Computed values

## single Cu adatom on a 1.5% biaxially stretched Cu(100) surface
PBEsol results
remark: the same calculation in r2SCAN+rVV10 missed its lab check on metal adatoms
adsorption energy relative to the free atom (negative = bound): -3.404 eV